formula & case & method & remark & core-level Pd 3d5/2 binding energy (from the Fermi level, calibrated to one measured line) [eV] & core-level Pd 3d5/2 binding-energy shift (relative to the substrate's own line) [eV] \\
\hline
clean (111) surface of palladium & surface Pd atom (bonded to 9 Pd, and to N of the adsorbate; 0.1 Å above the adsorbate-free surface's top heavy atom; one of 2 alike) beside intact adsorbed SiMe2(NMe2)2, adsorption density 0.95 nm⁻² & PBEsol ΔSCF on r2SCAN+rVV10 geometries & its lab check passed, but had no case like this & 335.10 & 0.01 \\